According to r2SCAN+rVV10, polar orthorhombic (Pca21) Hf₀.₅Zr₀.₅O₂ with Mg on 3.12% of the cation sites and compensating vacancies on 1.56% of the O sites ((111) film at -2% biaxial strain, one quasi-random Zr16Hf15MgO63 cell, uniform polarization reversal with the polar and spacer layers swapping roles) (remark: this method missed its lab check; real films switch at far lower fields) has a homogeneous-switching coercive field from the path's steepest slope, forward of 9.4 MV/cm and a backward intrinsic coercive field (maximum-slope estimate from the switching path) of 6.2 MV/cm.
According to LDA, hexagonal wurtzite GaN having Mg on 6.25% of its cation sites and compensating vacancies on 2.08% of its N sites (stress-free, one quasi-random Ga45Mg3N47 cell, uniform polarization reversal through the layered hexagonal structure) (remark: the same calculation in r2SCAN+rVV10 missed its lab check; real films switch at far lower fields) has a homogeneous-switching coercive field from the path's steepest slope, forward of 40.9 MV/cm and a backward intrinsic coercive field (maximum-slope estimate from the switching path) of 42.3 MV/cm.
According to PBEsol, Pca21-phase Hf₀.₅Zr₀.₅O₂ with germanium on 6.25% of its cation sites and charge-uncompensated vacancies on 3.12% of its O sites (stress-free, one quasi-random Hf15Zr15Ge2O62 cell, uniform polarization reversal with oxygen crossing the cation planes, through Pbcm) (remark: the same calculation in r2SCAN+rVV10 missed its lab check; real films switch at far lower fields) has a homogeneous-switching coercive field from the path's steepest slope, forward of 16.2 MV/cm and a backward intrinsic coercive field (maximum-slope estimate from the switching path) of 16.1 MV/cm.
At the r2SCAN+rVV10 level, orthorhombic Pca2₁ Hf₀.₅Zr₀.₅O₂ ((001) film at -1% biaxial strain, one quasi-random Hf16Zr16O64 cell, uniform polarization reversal with oxygen crossing the cation planes, through Pbcm) (remark: this method missed its lab check; real films switch at far lower fields) shows a homogeneous-switching coercive field from the path's steepest slope, forward of 16.0 MV/cm and a backward intrinsic coercive field (maximum-slope estimate from the switching path) of 16.0 MV/cm.
According to r2SCAN+rVV10, polar orthorhombic HfO₂ (space group Pca2_1) with 3.12% of the cations replaced by Ta and 1.56% of the anions replaced by N (stress-free, one quasi-random Hf31TaO63N cell, uniform polarization reversal through the tetragonal structure) (remark: this method missed its lab check; real films switch at far lower fields) has a homogeneous-switching coercive field from the path's steepest slope, forward of 19.5 MV/cm and a backward intrinsic coercive field (maximum-slope estimate from the switching path) of 19.9 MV/cm.
According to r2SCAN, Pca21-phase Hf₀.₅Zr₀.₅O₂ doped with 6.25% Y and 3.12% Ce (cation-site basis) and containing 1.56% compensating O vacancies (O-site basis) (stress-free, one quasi-random Zr15Hf14Y2CeO63 cell, uniform polarization reversal with oxygen crossing the cation planes, through Pbcm) (remark: the same calculation in r2SCAN+rVV10 missed its lab check; real films switch at far lower fields) has a homogeneous-switching coercive field from the path's steepest slope, forward of 16.6 MV/cm and a backward intrinsic coercive field (maximum-slope estimate from the switching path) of 20.6 MV/cm.
At the r2SCAN+rVV10 level, wurtzite GaN with B on 4.17% of the cation sites ((0001) film at 0% biaxial strain, one quasi-random Ga46B2N48 cell, uniform polarization reversal through the layered hexagonal structure) (remark: this method missed its lab check; real films switch at far lower fields) shows a homogeneous-switching coercive field from the path's steepest slope, forward of 43.0 MV/cm and a backward intrinsic coercive field (maximum-slope estimate from the switching path) of 43.0 MV/cm.
According to r2SCAN, polar orthorhombic (Pca21) HfO₂ with Sc on 6.25% of the cation sites and compensating vacancies on 1.56% of the O sites (stress-free, one quasi-random Hf30Sc2O63 cell, uniform polarization reversal with the polar and spacer layers swapping roles) (remark: the same calculation in r2SCAN+rVV10 missed its lab check; another path to the same state is lower; real films switch at far lower fields) has a homogeneous-switching coercive field from the path's steepest slope, forward of 19.4 MV/cm and a backward intrinsic coercive field (maximum-slope estimate from the switching path) of 13.1 MV/cm.
According to PBEsol, gadolinium-doped wurtzite AlN (16.7% of cation sites) ((0001) film at -1% biaxial strain, one quasi-random Al40Gd8N48 cell, uniform polarization reversal through the layered hexagonal structure) (remark: the same calculation in r2SCAN+rVV10 missed its lab check; real films switch at far lower fields) has a homogeneous-switching coercive field from the path's steepest slope, forward of 37.3 MV/cm and a backward intrinsic coercive field (maximum-slope estimate from the switching path) of 36.4 MV/cm.
According to r2SCAN, Pca21-phase Hf₀.₅Zr₀.₅O₂ doped with 6.25% Y and 6.25% Ga (cation-site basis) and containing 3.12% compensating O vacancies (O-site basis) (stress-free, one quasi-random Hf14Zr14Y2Ga2O62 cell, uniform polarization reversal through the tetragonal structure) (remark: the same calculation in r2SCAN+rVV10 missed its lab check; the tetragonal structure is distorted; real films switch at far lower fields) has a homogeneous-switching coercive field from the path's steepest slope, forward of 6.8 MV/cm and a backward intrinsic coercive field (maximum-slope estimate from the switching path) of 3.1 MV/cm.
At the r2SCAN+rVV10 level, polar orthorhombic (Pca21) ZrO₂ with Sc on 6.25% of the cation sites and compensating vacancies on 1.56% of the O sites (stress-free, one quasi-random Zr30Sc2O63 cell, uniform polarization reversal with the polar and spacer layers swapping roles) (remark: this method missed its lab check; real films switch at far lower fields) shows a homogeneous-switching coercive field from the path's steepest slope, forward of 8.5 MV/cm and a backward intrinsic coercive field (maximum-slope estimate from the switching path) of 7.3 MV/cm.
According to PBEsol, magnesium-doped wurtzite ZnO (8.33% of cation sites) (stress-free, one quasi-random Zn44Mg4O48 cell, uniform polarization reversal through the layered hexagonal structure) (remark: the same calculation in r2SCAN+rVV10 missed its lab check; real films switch at far lower fields) has a homogeneous-switching coercive field from the path's steepest slope, forward of 18.0 MV/cm and a backward intrinsic coercive field (maximum-slope estimate from the switching path) of 17.3 MV/cm.
According to LDA, polar orthorhombic (Pca21) ZrO2 with Sc on 6.25% of the cation sites, compensating vacancies on 1.56% of the O sites and uncompensated vacancies on 1.56% of the O sites (stress-free, one quasi-random Zr30Sc2O62 cell, uniform polarization reversal through the tetragonal structure) (remark: the same calculation in r2SCAN+rVV10 missed its lab check; real films switch at far lower fields) has a homogeneous-switching coercive field from the path's steepest slope, forward of 9.9 MV/cm and a backward intrinsic coercive field (maximum-slope estimate from the switching path) of 8.2 MV/cm.
According to r2SCAN, Pca21-phase Hf₀.₅Zr₀.₅O₂ doped with 6.25% La and 3.12% Si (cation-site basis) and containing 1.56% compensating O vacancies (O-site basis) (stress-free, one quasi-random Zr15Hf14La2SiO63 cell, uniform polarization reversal with oxygen crossing the cation planes, through Pbcm) (remark: the same calculation in r2SCAN+rVV10 missed its lab check; includes an atom's hop to another site; real films switch at far lower fields) has a homogeneous-switching coercive field from the path's steepest slope, forward of 17.4 MV/cm and a backward intrinsic coercive field (maximum-slope estimate from the switching path) of 15.9 MV/cm.
According to PBEsol, Ti-substituted Pca2₁ HfO₂, 25% of cation sites (stress-free, one quasi-random Hf24Ti8O64 cell, uniform polarization reversal through the tetragonal structure) (remark: the same calculation in r2SCAN+rVV10 missed its lab check; the tetragonal structure is no minimum here, so the path may pass by others; real films switch at far lower fields) has a homogeneous-switching coercive field from the path's steepest slope, forward of 14.3 MV/cm and a backward intrinsic coercive field (maximum-slope estimate from the switching path) of 13.0 MV/cm.
At the PBEsol level, polar orthorhombic (Pca21) Hf0.5Zr0.5O2 with Nb on 6.25% of the cation sites and N on 3.12% of the anion sites (stress-free, one quasi-random Hf15Zr15Nb2O62N2 cell, uniform polarization reversal with oxygen crossing the cation planes, through Pbcm) (remark: the same calculation in r2SCAN+rVV10 missed its lab check; real films switch at far lower fields) shows a homogeneous-switching coercive field from the path's steepest slope, forward of 15.9 MV/cm and a backward intrinsic coercive field (maximum-slope estimate from the switching path) of 15.6 MV/cm.
According to LDA, polar orthorhombic ZrO₂ (space group Pca2_1) with 6.25% of the cations replaced by Al and 3.12% of the anions replaced by F (stress-free, one quasi-random Zr30Al2O62F2 cell, uniform polarization reversal through the tetragonal structure) (remark: the same calculation in r2SCAN+rVV10 missed its lab check; real films switch at far lower fields) has a homogeneous-switching coercive field from the path's steepest slope, forward of 11.0 MV/cm and a backward intrinsic coercive field (maximum-slope estimate from the switching path) of 7.0 MV/cm.
At the LDA level, polar orthorhombic (Pca21) HfO2 ((011) film at -1% biaxial strain, uniform polarization reversal with oxygen crossing the cation planes, through Pbcm) (remark: the same calculation in r2SCAN+rVV10 missed its lab check; real films switch at far lower fields) shows a homogeneous-switching coercive field from the path's steepest slope, forward of 22.4 MV/cm and a backward intrinsic coercive field (maximum-slope estimate from the switching path) of 22.3 MV/cm.
At the r2SCAN+rVV10 level, wurtzite AlN with In on 33.3% of the cation sites ((0001) film at +1% biaxial strain, one quasi-random Al32In16N48 cell, uniform polarization reversal through the layered hexagonal structure) (remark: this method missed its lab check; real films switch at far lower fields) shows a homogeneous-switching coercive field from the path's steepest slope, forward of 36.7 MV/cm and a backward intrinsic coercive field (maximum-slope estimate from the switching path) of 37.2 MV/cm.
According to r2SCAN+rVV10, ferroelectric orthorhombic (Pca2_1) ZrO₂ with 4.69% uncompensated oxygen vacancies (per O site) (stress-free, Zr32O61 cell, uniform polarization reversal through the tetragonal structure) (remark: this method missed its lab check; real films switch at far lower fields) has a homogeneous-switching coercive field from the path's steepest slope, forward of 11.2 MV/cm and a backward intrinsic coercive field (maximum-slope estimate from the switching path) of 11.3 MV/cm.
At the r2SCAN+rVV10 level, polar orthorhombic (Pca21) HfO2 with Y on 12.5% of the cation sites and Nb on 12.5% of the cation sites (stress-free, one quasi-random Hf24Y4Nb4O64 cell, uniform polarization reversal through the tetragonal structure) (remark: this method missed its lab check; real films switch at far lower fields) shows a homogeneous-switching coercive field from the path's steepest slope, forward of 10.9 MV/cm and a backward intrinsic coercive field (maximum-slope estimate from the switching path) of 13.1 MV/cm.
At the r2SCAN+rVV10 level, Mg/Hf co-substituted wurtzite AlN with cation-site fractions of 16.7% Mg and 16.7% Hf (stress-free, one quasi-random Al32Mg8Hf8N48 cell, uniform polarization reversal through the layered hexagonal structure) (remark: this method missed its lab check; real films switch at far lower fields) shows a homogeneous-switching coercive field from the path's steepest slope, forward of 14.8 MV/cm and a backward intrinsic coercive field (maximum-slope estimate from the switching path) of 14.5 MV/cm.
According to PBEsol, polar orthorhombic (Pca21) HfO2 with uncompensated vacancies on 1.56% of the O sites (stress-free, Hf32O63 cell, uniform polarization reversal with the polar and spacer layers swapping roles) (remark: the same calculation in r2SCAN+rVV10 missed its lab check; another path to the same state is lower; real films switch at far lower fields) has a homogeneous-switching coercive field from the path's steepest slope, forward of 17.7 MV/cm and a backward intrinsic coercive field (maximum-slope estimate from the switching path) of 17.0 MV/cm.
According to r2SCAN, wurtzite AlN with Sc on 50% of the cation sites ((0001) film at 0% biaxial strain, one quasi-random Al24Sc24N48 cell, uniform polarization reversal through the layered hexagonal structure) (remark: the same calculation in r2SCAN+rVV10 missed its lab check; real films switch at far lower fields) has a homogeneous-switching coercive field from the path's steepest slope, forward of 12.2 MV/cm and a backward intrinsic coercive field (maximum-slope estimate from the switching path) of 11.7 MV/cm.
At the r2SCAN+rVV10 level, Pca21-phase Hf₀.₅Zr₀.₅O₂ with silicon on 6.25% of its cation sites and charge-uncompensated vacancies on 3.12% of its O sites (stress-free, one quasi-random Hf15Zr15Si2O62 cell, uniform polarization reversal with oxygen crossing the cation planes, through Pbcm) (remark: this method missed its lab check; the polar phase is strongly distorted; real films switch at far lower fields) shows a homogeneous-switching coercive field from the path's steepest slope, forward of 31.0 MV/cm and a backward intrinsic coercive field (maximum-slope estimate from the switching path) of 18.0 MV/cm.
At the r2SCAN+rVV10 level, Sn-substituted Pca2₁ Hf₀.₅Zr₀.₅O₂, 12.5% of cation sites (stress-free, one quasi-random Hf14Zr14Sn4O64 cell, uniform polarization reversal with oxygen crossing the cation planes, through Pbcm) (remark: this method missed its lab check; real films switch at far lower fields) shows a homogeneous-switching coercive field from the path's steepest slope, forward of 14.7 MV/cm and a backward intrinsic coercive field (maximum-slope estimate from the switching path) of 14.7 MV/cm.
At the r2SCAN level, indium-doped wurtzite GaN (8.33% of cation sites) (stress-free, one quasi-random Ga44In4N48 cell, uniform polarization reversal through the layered hexagonal structure) (remark: the same calculation in r2SCAN+rVV10 missed its lab check; real films switch at far lower fields) shows a homogeneous-switching coercive field from the path's steepest slope, forward of 37.5 MV/cm and a backward intrinsic coercive field (maximum-slope estimate from the switching path) of 37.5 MV/cm.
According to PBEsol, gallium-doped wurtzite Al₀.₆₇Sc₀.₃₃N (8.33% of cation sites) (stress-free, one quasi-random Al28Sc16Ga4N48 cell, uniform polarization reversal through the layered hexagonal structure) (remark: the same calculation in r2SCAN+rVV10 missed its lab check; real films switch at far lower fields) has a homogeneous-switching coercive field from the path's steepest slope, forward of 10.0 MV/cm and a backward intrinsic coercive field (maximum-slope estimate from the switching path) of 10.2 MV/cm.
According to PBEsol, In- and Ta-codoped o-ZrO₂ (Pca2₁), In at 12.5% and Ta at 12.5% of the cation sublattice (stress-free, one quasi-random Zr24In4Ta4O64 cell, uniform polarization reversal with the polar and spacer layers swapping roles) (remark: the same calculation in r2SCAN+rVV10 missed its lab check; another path to the same state is lower; real films switch at far lower fields) has a homogeneous-switching coercive field from the path's steepest slope, forward of 10.6 MV/cm and a backward intrinsic coercive field (maximum-slope estimate from the switching path) of 10.6 MV/cm.
At the PBEsol level, polar orthorhombic (Pca21) ZrO₂ with Mg on 3.12% of the cation sites and compensating vacancies on 1.56% of the O sites ((111) film at -1% biaxial strain, one quasi-random Zr31MgO63 cell, uniform polarization reversal with oxygen crossing the cation planes, through Pbcm) (remark: the same calculation in r2SCAN+rVV10 missed its lab check; real films switch at far lower fields) shows a homogeneous-switching coercive field from the path's steepest slope, forward of 14.1 MV/cm and a backward intrinsic coercive field (maximum-slope estimate from the switching path) of 14.0 MV/cm.
According to r2SCAN, polar orthorhombic (Pca21) Hf₀.₅Zr₀.₅O₂ with Y on 6.25% of the cation sites and compensating vacancies on 1.56% of the O sites ((111) film at -3% biaxial strain, one quasi-random Hf15Zr15Y2O63 cell, uniform polarization reversal with the polar and spacer layers swapping roles) (remark: the same calculation in r2SCAN+rVV10 missed its lab check; real films switch at far lower fields) has a homogeneous-switching coercive field from the path's steepest slope, forward of 8.4 MV/cm and a backward intrinsic coercive field (maximum-slope estimate from the switching path) of 4.8 MV/cm.
At the LDA level, Y- and Nb-codoped o-HfO₂ (Pca2₁), Y at 3.12% and Nb at 3.12% of the cation sublattice (stress-free, one quasi-random Hf30YNbO64 cell, uniform polarization reversal with the polar and spacer layers swapping roles) (remark: the same calculation in r2SCAN+rVV10 missed its lab check; another path to the same state is lower; real films switch at far lower fields) shows a homogeneous-switching coercive field from the path's steepest slope, forward of 20.4 MV/cm and a backward intrinsic coercive field (maximum-slope estimate from the switching path) of 20.6 MV/cm.